compound	system	method	remark	ΔE vs. N(ads) [eV]
subsurface N interstitial at the Al-terminated θ-CuAl₂(001) surface	9.6 N/nm² adlayer (7 per cell), weakest-bound atom placed in its most stable position at most 2.15 Å beneath the surface, all others adsorbed	BEEF-vdW on rescaled rev-vdW-DF2 geometries	the same calculation in rev-vdW-DF2 missed its lab check on pure metals; the layer reconstructs the surface, and other reconstructions may be lower; a whole plane shifted sideways, so it may depend on the slab's size; metastable, as a structure with another adatom moved lies lower; reference state: metastable, as a structure with another adatom moved lies lower	-0.59